According to DFT (r2SCAN), CaLuY3Si3O13 [No. 173] has a ΔE_f of -3.6 eV/atom. According to r2SCAN+rVV10, Zr3N2Se2Br2 [No. 164] has a ΔE_f of -1.8 eV/atom. At the r2SCAN+rVV10 level, RbAu2Br5Cl2 [No. 15] shows a ΔE_f of -0.6 eV/atom. According to DFT (r2SCAN), HfSnS3 [No. 62] has a ΔE_f of -1.3 eV/atom. According to DFT (r2SCAN), Cs2BaXeO6 [Fm-3m] has a ΔE_f of -1.0 eV/atom. At the DFT (r2SCAN) level, Ba2SrSi3O9 [No. 2] shows a ΔE_f of -3.2 eV/atom. According to DFT (r2SCAN), ThPaO2Cl5 [Cmcm] (no spin) has a ΔE_f of -2.9 eV/atom. According to DFT (PBE), K4EuMgTe4 [No. 23] has a ΔE_f of -1.1 eV/atom. According to DFT (PBE), AgMnTe2 [No. 122] has a ΔE_f of -0.1 eV/atom. According to DFT (PBE), cubic SrF2 has a ΔE_f of -3.9 eV/atom. Experimentally, it has a formation enthalpy of -1214 kJ/mol, or -4.194 eV/atom (298 K). At the DFT (PBE) level, Ti2Si [No. 225] shows a ΔE_f of -0.3 eV/atom. At the r2SCAN+U level, Mg2MoO5 [No. 141] (nonmagnetic calculation) shows a ΔE_f of -2.4 eV/atom. At the r2SCAN+rVV10 level, BaBe(OH)4 [No. 100] shows a ΔE_f of -1.9 eV/atom. According to r2SCAN+rVV10, Cs4MgBi2 [No. 166] has a ΔE_f of -0.5 eV/atom. According to DFT (r2SCAN), Be2B2O5 [No. 15] has a ΔE_f of -2.7 eV/atom. According to r2SCAN+U+rVV10, LiNiBr3 [No. 161] has a ΔE_f of -1.0 eV/atom. At the DFT (r2SCAN) level, Th3PbN [Pm-3m] shows a ΔE_f of -0.8 eV/atom. According to DFT (r2SCAN), Li4BeN2 [No. 194] has a ΔE_f of -0.7 eV/atom. At the DFT (r2SCAN) level, Na2HPO4 [P21] shows a ΔE_f of -2.2 eV/atom. Experimentally, Na2HPO4 (P21/m) has a formation enthalpy of -1748.1 kJ/mol (298 K). At the r2SCANh level, TlBaO2Br [No. 99] shows a ΔE_f of -1.7 eV/atom. At the DFT (r2SCAN) level, Ca3SiO [No. 139] (nonmagnetic calculation) shows a ΔE_f of -1.6 eV/atom. According to DFT (r2SCAN), CaAu2Ga [No. 63] has a ΔE_f of -0.7 eV/atom. At the DFT (r2SCAN) level, Na2GeTeO6 [No. 14] shows a ΔE_f of -1.6 eV/atom. At the r2SCAN+D4 level, CdGeP2 [No. 33] shows a ΔE_f of -0.2 eV/atom. Experimentally, CdGeP2 (I-42d) has a formation enthalpy of -97.2 kJ/mol.